{"compound": "Pd3Pb2Te2", "space_group": "Pmmn", "system": "r2SCAN structure, axes a < c < b", "method": "PBEsol + Boltzmann transport with a constant mean free path", "remark": "the same calculation in r2SCAN missed its lab check", "1/(e·abs(mean RH)) at 295 K [×10²² cm⁻³]": 2.16, "ratio of Hall mobility to mean free path (in nm) at 295 K [cm²/Vs]": 0.877}
{"compound": "Sn3Zr5N", "space_group": "P63/mcm", "system": "relaxed using the r2SCAN functional", "method": "r2SCAN+SOC + Boltzmann transport with a constant mean free path", "remark": "the same calculation in r2SCAN missed its lab check", "1/(e·abs(mean RH)) at 295 K [×10²² cm⁻³]": 0.932, "ratio of Hall mobility to mean free path (in nm) at 295 K [cm²/Vs]": 2.57}
{"compound": "Ru5Mg2B4", "space_group": "Pbam", "system": "crystal structure from r2SCAN, cell edges c, a, b in order of increasing length", "method": "r2SCAN+SOC + Boltzmann transport with a constant mean free path", "remark": "the same calculation in r2SCAN missed its lab check; so anisotropic that a polycrystal's value can lie far from the mean", "1/(e·abs(mean RH)) at 295 K [×10²² cm⁻³]": 3.37, "ratio of Hall mobility to mean free path (in nm) at 295 K [cm²/Vs]": 1.03}
{"compound": "Zr5Sb3P", "space_group": "P63/mcm", "system": "r2SCAN structure", "method": "r2SCAN+SOC + Boltzmann transport with a constant mean free path", "remark": "the same calculation in r2SCAN missed its lab check", "1/(e·abs(mean RH)) at 295 K [×10²² cm⁻³]": 1.01, "ratio of Hall mobility to mean free path (in nm) at 295 K [cm²/Vs]": 2.97}
{"compound": "antifluorite Rh2P", "system": "relaxed using the r2SCAN functional", "method": "r2SCAN + Boltzmann transport with a constant mean free path", "remark": "this method missed its lab check", "1/(e·abs(mean RH)) at 295 K [×10²² cm⁻³]": 2.55, "ratio of Hall mobility to mean free path (in nm) at 295 K [cm²/Vs]": 2.55}
{"compound": "PbPdLa", "space_group": "P-62m", "system": "relaxed using the r2SCAN functional", "method": "PBEsol + Boltzmann transport with a constant mean free path", "remark": "the same calculation in r2SCAN missed its lab check; so anisotropic that a polycrystal's value can lie far from the mean", "1/(e·abs(mean RH)) at 295 K [×10²² cm⁻³]": 1.58, "ratio of Hall mobility to mean free path (in nm) at 295 K [cm²/Vs]": 1.01}
{"compound": "cubic AuCsCl3", "system": "relaxed using the r2SCAN functional", "method": "LAK + Boltzmann transport with a constant mean free path", "remark": "the same calculation in r2SCAN missed its lab check; without dispersion, so weakly bound layers or chains may lie too far apart", "1/(e·abs(mean RH)) at 295 K [×10²² cm⁻³]": 1.26, "ratio of Hall mobility to mean free path (in nm) at 295 K [cm²/Vs]": 1.61}
{"compound": "CoHf2P", "space_group": "P21/m", "system": "geometry optimized at the r²SCAN level, axis convention b < a < c", "method": "r2SCAN + Boltzmann transport with a constant mean free path", "remark": "this method missed its lab check; the bands' parts of the mean Hall coefficient nearly cancel, so unequal scattering could change even its sign", "1/(e·abs(mean RH)) at 295 K [×10²² cm⁻³]": 15.0, "ratio of Hall mobility to mean free path (in nm) at 295 K [cm²/Vs]": 0.276}
{"compound": "filled skutterudite Fe4LaP12", "system": "relaxed using the r2SCAN functional", "method": "r2SCAN + Boltzmann transport with a constant mean free path", "remark": "this method missed its lab check", "1/(e·abs(mean RH)) at 295 K [×10²² cm⁻³]": 0.875, "ratio of Hall mobility to mean free path (in nm) at 295 K [cm²/Vs]": 1.97}
{"compound": "PtCaP", "space_group": "Pmc21", "system": "r2SCAN-relaxed structure, a < c < b", "method": "PBEsol + Boltzmann transport with a constant mean free path", "remark": "the same calculation in r2SCAN missed its lab check; it has a gap, or nearly one, in some functional, so may be no metal; so anisotropic that a polycrystal's value can lie far from the mean", "1/(e·abs(mean RH)) at 295 K [×10²² cm⁻³]": 0.550, "ratio of Hall mobility to mean free path (in nm) at 295 K [cm²/Vs]": 0.799}
{"compound": "fluorite-type Ga2Pt", "space_group": "Fm-3m", "system": "relaxed using the r2SCAN functional", "method": "LAK + Boltzmann transport with a constant mean free path", "remark": "the same calculation in r2SCAN missed its lab check", "1/(e·abs(mean RH)) at 295 K [×10²² cm⁻³]": 11.6, "ratio of Hall mobility to mean free path (in nm) at 295 K [cm²/Vs]": 0.658}
{"compound": "V2La3N6", "space_group": "I4/mmm", "system": "relaxed using the r2SCAN functional", "method": "r2SCAN + Boltzmann transport with a constant mean free path", "remark": "this method missed its lab check; so anisotropic that a polycrystal's value can lie far from the mean", "1/(e·abs(mean RH)) at 295 K [×10²² cm⁻³]": 0.401, "ratio of Hall mobility to mean free path (in nm) at 295 K [cm²/Vs]": 4.97}
{"compound": "Al5Ni2Zr", "space_group": "I4/mmm", "system": "relaxed using the r2SCAN functional", "method": "PBEsol + Boltzmann transport with a constant mean free path", "remark": "the same calculation in r2SCAN missed its lab check; so anisotropic that a polycrystal's value can lie far from the mean", "1/(e·abs(mean RH)) at 295 K [×10²² cm⁻³]": 2.36, "ratio of Hall mobility to mean free path (in nm) at 295 K [cm²/Vs]": 1.59}
{"compound": "KBi2", "space_group": "Fd-3m", "system": "r2SCAN structure", "method": "r2SCAN+SOC + Boltzmann transport with a constant mean free path", "remark": "the same calculation in r2SCAN missed its lab check; without dispersion, so weakly bound layers or chains may lie too far apart", "1/(e·abs(mean RH)) at 295 K [×10²² cm⁻³]": 2.02, "ratio of Hall mobility to mean free path (in nm) at 295 K [cm²/Vs]": 1.48}
{"compound": "Ta6Zn7", "space_group": "R-3m", "system": "r2SCAN structure", "method": "r2SCAN + Boltzmann transport with a constant mean free path", "remark": "this method missed its lab check", "1/(e·abs(mean RH)) at 295 K [×10²² cm⁻³]": 0.622, "ratio of Hall mobility to mean free path (in nm) at 295 K [cm²/Vs]": 3.33}
{"compound": "AgHf", "space_group": "P4/nmm", "system": "relaxed using the r2SCAN functional", "method": "r2SCAN + Boltzmann transport with a constant mean free path", "remark": "this method missed its lab check", "1/(e·abs(mean RH)) at 295 K [×10²² cm⁻³]": 5.36, "ratio of Hall mobility to mean free path (in nm) at 295 K [cm²/Vs]": 0.844}